Simulation summary

According to LAK on r2SCAN geometries, an In atom (neighbours O at 2.11, 2.11, 2.14, 2.17 and 2.20 Å; nearest metal Ga at 3.07 Å; 4.45 Å from the defect) at an O vacancy (charge +1; the missing O was bonded to 1 In, 1 Ga and 1 Zn; nearest metals Zn at 1.9 Å, Ga at 2.0 Å, In at 2.6 Å, Ga at 2.6 Å and In at 2.9 Å) in amorphous InGaZnO4 (remark: not checked against measurements; a learned potential made the glass; it may ionize in a larger cell; the isotropic part lacks core polarization; this form is never the stable one in HSE06) has an isotropic part of the ¹¹⁵In hyperfine tensor of 94.0 MHz, a principal ¹¹⁵In hyperfine coupling constant of least magnitude of 91.0 MHz, a ¹¹⁵In A-tensor principal value (middle by absolute value) of 91.0 MHz and a largest-magnitude eigenvalue of the In-115 hyperfine matrix of 99.0 MHz.